Simulation summary

[transition-state theory on HSE06-D3(BJ)//r2SCAN+rVV10 (no better than guessing on published processes)] amorphous WO3 with 4.1 OH per nm² (a model of tungsten's native oxide) versus methylated amorphous SiO2 (a model of SiOCH), with 2.8 Si-CH3 and 1.4 OH per nm², initial uptake of bis(ethylcyclopentadienyl)ruthenium with no inhibitor, precursor at 10 Pa (remark: r2SCAN+rVV10 missed its lab check on sticking probabilities; first steps on ideal surfaces, not a film's selectivity; one patch of a glass that a learned potential made; the limits are for a further step that takes 1 s or no time; the slab may have a lower form; this approach missed its lab check on selectivity; uptake on SiOCH may be too high; uptake on oxidised W may be too low): lower-bound log₁₀ uptake-rate ratio, oxidised W/SiOCH, at 150 °C = 10.0, upper limit of lg(R_W,ox/R_SiOCH) at T = 150 °C = 13.4